Computed values

Formula & Symmetry & Method & Result \\
\hline
rhombohedral In2Ga2P3Bi & R3m & DFT-PBEsol & elastic modulus C33 116.8 GPa; elastic modulus C44 26.67 GPa; Poisson's ratio from the Hill-averaged bulk and shear moduli 0.290; polycrystalline longitudinal sound velocity 4.289 km s⁻¹; polycrystalline shear wave velocity 2.332 km s⁻¹; Debye temperature from elastic constants 263.1 K \\
hexagonal Zr4ZnC2Sb & P-6m2 & DFT-PBEsol & elastic modulus C33 200.9 GPa; elastic modulus C44 49.66 GPa; Poisson's ratio from the Hill-averaged bulk and shear moduli 0.314; polycrystalline longitudinal sound velocity 5.349 km s⁻¹; polycrystalline shear wave velocity 2.787 km s⁻¹; Debye temperature from elastic constants 361.1 K \\
tetragonal Ta2MoC2Si & I4mm & DFT-PBEsol & elastic modulus C33 366.9 GPa; elastic modulus C44 83.18 GPa; Drude plasma energy ħω_p averaged over directions 4.129 eV; intraband plasma energy for polarisation parallel to the basal plane 4.964 eV; Drude plasma energy ħω_p along the c axis 1.364 eV; orientation-averaged ρλ product 13.23 10⁻¹⁶ Ω m² \\
hexagonal Ni-Al-Bi compound Ni3Al2Bi & P-6m2 & DFT-PBEsol & elastic modulus C33 255.2 GPa; elastic modulus C44 43.94 GPa; Poisson's ratio from the Hill-averaged bulk and shear moduli 0.313; polycrystalline longitudinal sound velocity 5.089 km s⁻¹; polycrystalline shear wave velocity 2.657 km s⁻¹; Debye temperature from elastic constants 355.2 K \\
tetragonal magnesium zinc selenide (Mg4ZnSe5) & I4/m & WC & elastic modulus C33 134.8 GPa; elastic modulus C44 41.93 GPa; Poisson's ratio from the Hill-averaged bulk and shear moduli 0.229; polycrystalline longitudinal sound velocity 5.263 km s⁻¹; polycrystalline shear wave velocity 3.120 km s⁻¹; Debye temperature from elastic constants 376.8 K \\
hexagonal vanadium rhodium carbide (V2RhC) & P63/mmc & DFT-PBEsol & elastic modulus C33 484.0 GPa; elastic modulus C44 88.99 GPa; Poisson's ratio from the Hill-averaged bulk and shear moduli 0.306; polycrystalline longitudinal sound velocity 7.207 km s⁻¹; polycrystalline shear wave velocity 3.808 km s⁻¹; Debye temperature from elastic constants 567.1 K \\
GeTi2SiSb2 & P-4m2 & DFT-PBEsol & elastic modulus C33 230.6 GPa; elastic modulus C44 100.8 GPa; Drude plasma energy ħω_p averaged over directions 3.914 eV; intraband plasma energy for polarisation parallel to the basal plane 4.500 eV; Drude plasma energy ħω_p along the c axis 2.338 eV; orientation-averaged ρλ product 16.82 10⁻¹⁶ Ω m² \\
rhombohedral indium gallium aluminum arsenide (In2Ga2Al3As7) & R3m & DFT-PBEsol & elastic modulus C33 130.9 GPa; elastic modulus C44 31.41 GPa; Poisson's ratio from the Hill-averaged bulk and shear moduli 0.270; calculated Vickers hardness (empirical relation) 5.382 GPa; polycrystalline longitudinal sound velocity 4.872 km s⁻¹; polycrystalline shear wave velocity 2.735 km s⁻¹ \\
hexagonal hafnium palladium germanide (HfPdGe) & P63mc & DFT-PBEsol & elastic modulus C33 204.5 GPa; elastic modulus C44 72.80 GPa; Drude plasma energy ħω_p averaged over directions 2.372 eV; intraband plasma energy for polarisation parallel to the basal plane 2.570 eV; Drude plasma energy ħω_p along the c axis 1.916 eV; orientation-averaged ρλ product 37.44 10⁻¹⁶ Ω m² \\
CsSbCl6 & R-3 & DFT-PBEsol & elastic modulus C33 24.72 GPa; elastic modulus C44 3.10 GPa; Poisson's ratio from the Hill-averaged bulk and shear moduli 0.296; polycrystalline longitudinal sound velocity 1.972 km s⁻¹; polycrystalline shear wave velocity 1.061 km s⁻¹; Debye temperature from elastic constants 113.3 K \\
BaMnGa2Ge & P4/mmm & WC & elastic modulus C33 218.9 GPa; elastic modulus C44 35.29 GPa; Poisson's ratio from the Hill-averaged bulk and shear moduli 0.231; polycrystalline longitudinal sound velocity 4.816 km s⁻¹; polycrystalline shear wave velocity 2.849 km s⁻¹; Debye temperature from elastic constants 342.6 K \\
trigonal Zr-Pd-Au-Al compound Zr2PdAu3Al2 & P3m1 & DFT-PBEsol & elastic modulus C33 272.6 GPa; elastic modulus C44 57.47 GPa; Poisson's ratio from the Hill-averaged bulk and shear moduli 0.328; polycrystalline longitudinal sound velocity 4.649 km s⁻¹; polycrystalline shear wave velocity 2.354 km s⁻¹; Debye temperature from elastic constants 301.0 K \\
tetragonal barium palladium hydride (Ba2PdH4) & I4/mmm & vdW-DF-cx & elastic modulus C33 51.64 GPa; elastic modulus C44 7.16 GPa; Poisson's ratio from the Hill-averaged bulk and shear moduli 0.319; polycrystalline longitudinal sound velocity 3.140 km s⁻¹; polycrystalline shear wave velocity 1.619 km s⁻¹; Debye temperature from elastic constants 209.3 K \\
trigonal Sn2S2SeTe & P3m1 & HSE06+D3(BJ) & elastic modulus C33 41.35 GPa; elastic modulus C44 15.20 GPa; Poisson's ratio from the Hill-averaged bulk and shear moduli 0.279 \\
tetragonal AlB4N5 & I-4m2 & GFN1-xTB (tight binding) & elastic modulus C33 547.4 GPa; elastic modulus C44 226.2 GPa; Poisson's ratio from the Hill-averaged bulk and shear moduli 0.201; calculated Vickers hardness (empirical relation) 33.59 GPa; polycrystalline longitudinal sound velocity 13.27 km s⁻¹; polycrystalline shear wave velocity 8.121 km s⁻¹ \\
tetragonal barium ruthenium nickel germanide (BaRuNiGe2) & I-4m2 & hybrid DFT (HSE06) & elastic modulus C33 69.67 GPa; elastic modulus C44 48.68 GPa; Poisson's ratio from the Hill-averaged bulk and shear moduli 0.236; polycrystalline longitudinal sound velocity 4.225 km s⁻¹; polycrystalline shear wave velocity 2.483 km s⁻¹; Debye temperature from elastic constants 299.1 K \\